Computed values

r2SCAN + SOC run on LaYCrN₄ in P2₁/m, electrons finished: S (300 K, doping 1e+18 cm⁻³) = -620 μV/K, S (300 K, doping 1e+19 cm⁻³) = -422 μV/K, S (300 K, doping 1e+20 cm⁻³) = -225 μV/K, S (300 K, doping 1e+21 cm⁻³) = -60 μV/K
HSE06 + SOC run on Ba₂ZnSi₂O₇ in C2/c, holes finished: S (300 K, doping 1e+18 cm⁻³) = 669 μV/K, S (300 K, doping 1e+19 cm⁻³) = 471 μV/K, S (300 K, doping 1e+20 cm⁻³) = 277 μV/K, S (300 K, doping 1e+21 cm⁻³) = 110 μV/K
HSE06 + SOC run on InP₃ in R3̄m, electrons finished: S (300 K, doping 1e+18 cm⁻³) = 6 μV/K, S (300 K, doping 1e+19 cm⁻³) = 6 μV/K, S (300 K, doping 1e+20 cm⁻³) = 3 μV/K, S (300 K, doping 1e+21 cm⁻³) = -10 μV/K
r2SCAN + SOC run on Ca3Al3SbSi2O14 in P321, holes (remark: The holes are so heavy that they may hop rather than move in bands, which the calculation assumes) finished: S (300 K, doping 1e+18 cm⁻³) = 757 μV/K, S (300 K, doping 1e+19 cm⁻³) = 559 μV/K, S (300 K, doping 1e+20 cm⁻³) = 362 μV/K, S (300 K, doping 1e+21 cm⁻³) = 171 μV/K
r2SCAN + SOC run on LaZnSbO in P4/nmm, electrons (remark: The undoped crystal's own electrons and holes change the coefficient by 10 μV/K or more up to 10¹⁹ per cm³ at 300 K, up to 10¹⁹ at 600 K and up to 10²⁰ at 900 K, and the second set's often at heavier doping and lower temperature too. Those values hang on the gap, and on giving electrons and holes the same relaxation time. r2SCAN can close a real gap. HSE06 gives these bands a gap of 0.36 eV) finished: S (300 K, doping 1e+18 cm⁻³) = -65 μV/K, S (300 K, doping 1e+19 cm⁻³) = -124 μV/K, S (300 K, doping 1e+20 cm⁻³) = -41 μV/K
r2SCAN + SOC run on Na₂LiAlP₂ in Cmce, electrons finished: S (300 K, doping 1e+18 cm⁻³) = -551 μV/K, S (300 K, doping 1e+19 cm⁻³) = -355 μV/K, S (300 K, doping 1e+20 cm⁻³) = -170 μV/K, S (300 K, doping 1e+21 cm⁻³) = -40 μV/K
r2SCAN + SOC run on Sr2SiS4 in P21/m, holes finished: S (300 K, doping 1e+18 cm⁻³) = 602 μV/K, S (300 K, doping 1e+19 cm⁻³) = 405 μV/K, S (300 K, doping 1e+20 cm⁻³) = 215 μV/K, S (300 K, doping 1e+21 cm⁻³) = 59 μV/K
HSE06 + SOC run on chalcopyrite LiInSe₂ in I4̄2d, holes finished: S (300 K, doping 1e+18 cm⁻³) = 517 μV/K, S (300 K, doping 1e+19 cm⁻³) = 326 μV/K, S (300 K, doping 1e+20 cm⁻³) = 161 μV/K, S (300 K, doping 1e+21 cm⁻³) = 52 μV/K
r2SCAN + SOC run on K₂PtC₂ in P3̄m1, holes (remark: The undoped crystal's own electrons and holes change the coefficient by 10 μV/K or more up to 10¹⁸ per cm³ at 600 K and up to 10¹⁹ at 900 K, and the second set's often at heavier doping and lower temperature too. Those values hang on the gap, and on giving electrons and holes the same relaxation time. r2SCAN usually makes a gap too narrow. HSE06 gives these bands a gap of 1.32 eV) finished: S (300 K, doping 1e+18 cm⁻³) = 687 μV/K, S (300 K, doping 1e+19 cm⁻³) = 489 μV/K, S (300 K, doping 1e+20 cm⁻³) = 290 μV/K, S (300 K, doping 1e+21 cm⁻³) = 85 μV/K
r2SCAN + SOC run on MgTiIrGa in F4̄3m, holes (remark: The undoped crystal's own electrons and holes change the coefficient by 10 μV/K or more up to 10¹⁸ per cm³ at 900 K, and the second set's often at heavier doping and lower temperature too. Those values hang on the gap, and on giving electrons and holes the same relaxation time. HSE06 gives these bands a gap of 1.49 eV) finished: S (300 K, doping 1e+18 cm⁻³) = 605 μV/K, S (300 K, doping 1e+19 cm⁻³) = 408 μV/K, S (300 K, doping 1e+20 cm⁻³) = 220 μV/K, S (300 K, doping 1e+21 cm⁻³) = 91 μV/K
HSE06 + SOC run on ZnGeAsP in Cc, electrons finished: S (300 K, doping 1e+18 cm⁻³) = -433 μV/K, S (300 K, doping 1e+19 cm⁻³) = -254 μV/K, S (300 K, doping 1e+20 cm⁻³) = -129 μV/K, S (300 K, doping 1e+21 cm⁻³) = -50 μV/K
HSE06 + SOC run on Cu₂BeGeTe₄ in I4̄, electrons finished: S (300 K, doping 1e+18 cm⁻³) = -378 μV/K, S (300 K, doping 1e+19 cm⁻³) = -192 μV/K, S (300 K, doping 1e+20 cm⁻³) = -77 μV/K, S (300 K, doping 1e+21 cm⁻³) = -29 μV/K
r2SCAN + SOC run on CdC₆O₄Cl₂·3H₂O in C2/c, holes (remark: The undoped crystal's own electrons and holes change the coefficient by 10 μV/K or more up to 10¹⁸ per cm³ at 900 K, and the second set's often at heavier doping and lower temperature too. Those values hang on the gap, and on giving electrons and holes the same relaxation time. r2SCAN usually makes a gap too narrow. HSE06 gives these bands a gap of 2.11 eV; The holes are so heavy that they may hop rather than move in bands, which the calculation assumes) finished: S (300 K, doping 1e+18 cm⁻³) = 706 μV/K, S (300 K, doping 1e+19 cm⁻³) = 508 μV/K, S (300 K, doping 1e+20 cm⁻³) = 309 μV/K, S (300 K, doping 1e+21 cm⁻³) = 112 μV/K
HSE06 + SOC run on Rb₂PtH₄ in P4₂/mnm, holes (remark: The holes are so heavy that they may hop rather than move in bands, which the calculation assumes) finished: S (300 K, doping 1e+18 cm⁻³) = 834 μV/K, S (300 K, doping 1e+19 cm⁻³) = 635 μV/K, S (300 K, doping 1e+20 cm⁻³) = 437 μV/K, S (300 K, doping 1e+21 cm⁻³) = 235 μV/K
HSE06 + SOC run on SrCaZnN2 in I4mm, holes finished: S (300 K, doping 1e+18 cm⁻³) = 598 μV/K, S (300 K, doping 1e+19 cm⁻³) = 402 μV/K, S (300 K, doping 1e+20 cm⁻³) = 218 μV/K, S (300 K, doping 1e+21 cm⁻³) = 67 μV/K
HSE06 + SOC run on beta-NaAlO₂, electrons finished: S (300 K, doping 1e+18 cm⁻³) = -386 μV/K, S (300 K, doping 1e+19 cm⁻³) = -197 μV/K, S (300 K, doping 1e+20 cm⁻³) = -60 μV/K
r2SCAN + SOC run on CaSn₂S₃ in I4/mmm, electrons (remark: The undoped crystal's own electrons and holes change the coefficient by 10 μV/K or more up to 10¹⁹ per cm³ at 600 K and up to 10¹⁹ at 900 K, and the second set's often at heavier doping and lower temperature too. Those values, of which some even have their sign reversed, hang on the gap, and on giving electrons and holes the same relaxation time. r2SCAN usually makes a gap too narrow. HSE06 gives these bands a gap of 0.47 eV) finished: S (300 K, doping 1e+18 cm⁻³) = -460 μV/K, S (300 K, doping 1e+19 cm⁻³) = -266 μV/K, S (300 K, doping 1e+20 cm⁻³) = -90 μV/K, S (300 K, doping 1e+21 cm⁻³) = -30 μV/K
HSE06 + SOC run on Sb₄Se₃ in R3̄m, electrons finished: S (300 K, doping 1e+18 cm⁻³) = 36 μV/K, S (300 K, doping 1e+19 cm⁻³) = 37 μV/K, S (300 K, doping 1e+20 cm⁻³) = 46 μV/K, S (300 K, doping 1e+21 cm⁻³) = -37 μV/K
r2SCAN + SOC run on Sn₃GeTe₄ in R3m, electrons (remark: The undoped crystal's own electrons and holes change the coefficient by 10 μV/K or more up to 10¹⁸ per cm³ at 300 K, up to 10¹⁹ at 600 K and up to 10²⁰ at 900 K, and the second set's often at heavier doping and lower temperature too. Those values, of which some even have their sign reversed, hang on the gap, and on giving electrons and holes the same relaxation time. r2SCAN usually makes a gap too narrow. HSE06 gives these bands a gap of 0.17 eV) finished: S (300 K, doping 1e+18 cm⁻³) = -210 μV/K, S (300 K, doping 1e+19 cm⁻³) = -154 μV/K, S (300 K, doping 1e+20 cm⁻³) = -93 μV/K, S (300 K, doping 1e+21 cm⁻³) = -50 μV/K
HSE06 + SOC run on delta′-NbN, electrons finished: S (300 K, doping 1e+18 cm⁻³) = 7 μV/K, S (300 K, doping 1e+19 cm⁻³) = 7 μV/K, S (300 K, doping 1e+20 cm⁻³) = 7 μV/K, S (300 K, doping 1e+21 cm⁻³) = 6 μV/K
HSE06 + SOC run on Ga₂AlSb₃ in I4̄m2, holes finished: S (300 K, doping 1e+18 cm⁻³) = 400 μV/K, S (300 K, doping 1e+19 cm⁻³) = 211 μV/K, S (300 K, doping 1e+20 cm⁻³) = 73 μV/K
HSE06 + SOC run on Na₃AuO₂ in P4₂/mnm, electrons finished: S (300 K, doping 1e+18 cm⁻³) = -534 μV/K, S (300 K, doping 1e+19 cm⁻³) = -337 μV/K, S (300 K, doping 1e+20 cm⁻³) = -154 μV/K, S (300 K, doping 1e+21 cm⁻³) = -76 μV/K
r2SCAN + SOC run on CaRh₂O₄ in Fd3̄m, electrons finished: S (300 K, doping 1e+18 cm⁻³) = -655 μV/K, S (300 K, doping 1e+19 cm⁻³) = -457 μV/K, S (300 K, doping 1e+20 cm⁻³) = -263 μV/K, S (300 K, doping 1e+21 cm⁻³) = -100 μV/K
HSE06 + SOC run on BaAg2GeSe4 in I222, electrons finished: S (300 K, doping 1e+18 cm⁻³) = -398 μV/K, S (300 K, doping 1e+19 cm⁻³) = -212 μV/K, S (300 K, doping 1e+20 cm⁻³) = -76 μV/K
r2SCAN + SOC run on LaAgF₄ in P4/mmm, electrons finished: S (300 K, doping 1e+18 cm⁻³) = -422 μV/K, S (300 K, doping 1e+19 cm⁻³) = -230 μV/K, S (300 K, doping 1e+20 cm⁻³) = -78 μV/K
r2SCAN + SOC run on CuAlTeS in I212121, electrons finished: S (300 K, doping 1e+18 cm⁻³) = -318 μV/K, S (300 K, doping 1e+19 cm⁻³) = -141 μV/K, S (300 K, doping 1e+20 cm⁻³) = -41 μV/K
r2SCAN + SOC run on BiO2 in C2/c, holes finished: S (300 K, doping 1e+18 cm⁻³) = 747 μV/K, S (300 K, doping 1e+19 cm⁻³) = 549 μV/K, S (300 K, doping 1e+20 cm⁻³) = 352 μV/K, S (300 K, doping 1e+21 cm⁻³) = 162 μV/K
HSE06 + SOC run on SrZn₂WN₄ in I4̄2m, holes finished: S (300 K, doping 1e+18 cm⁻³) = 594 μV/K, S (300 K, doping 1e+19 cm⁻³) = 396 μV/K, S (300 K, doping 1e+20 cm⁻³) = 211 μV/K, S (300 K, doping 1e+21 cm⁻³) = 95 μV/K
HSE06 + SOC run on AgScCr₂O₈·2H₂O in P1̄, electrons finished: S (300 K, doping 1e+18 cm⁻³) = -720 μV/K, S (300 K, doping 1e+19 cm⁻³) = -522 μV/K, S (300 K, doping 1e+20 cm⁻³) = -324 μV/K, S (300 K, doping 1e+21 cm⁻³) = -136 μV/K
r2SCAN + SOC run on Sr2ScTaS6 in P21/c, electrons (remark: The undoped crystal's own electrons and holes change the coefficient by 10 μV/K or more up to 10¹⁸ per cm³ at 900 K, and the second set's often at heavier doping and lower temperature too. Those values hang on the gap, and on giving electrons and holes the same relaxation time. r2SCAN usually makes a gap too narrow. HSE06 gives these bands a gap of 1.62 eV) finished: S (300 K, doping 1e+18 cm⁻³) = -549 μV/K, S (300 K, doping 1e+19 cm⁻³) = -358 μV/K, S (300 K, doping 1e+20 cm⁻³) = -188 μV/K, S (300 K, doping 1e+21 cm⁻³) = -50 μV/K
HSE06 + SOC run on Sr3Al2Ge4 in C2/m, electrons finished: S (300 K, doping 1e+18 cm⁻³) = -2 μV/K, S (300 K, doping 1e+19 cm⁻³) = -36 μV/K, S (300 K, doping 1e+20 cm⁻³) = -55 μV/K, S (300 K, doping 1e+21 cm⁻³) = -44 μV/K
r2SCAN + SOC run on Na₃SmBr₆ in R3̄, electrons (remark: The electrons are so heavy that they may hop rather than move in bands, which the calculation assumes) finished: S (300 K, doping 1e+18 cm⁻³) = -744 μV/K, S (300 K, doping 1e+19 cm⁻³) = -546 μV/K, S (300 K, doping 1e+20 cm⁻³) = -348 μV/K, S (300 K, doping 1e+21 cm⁻³) = -150 μV/K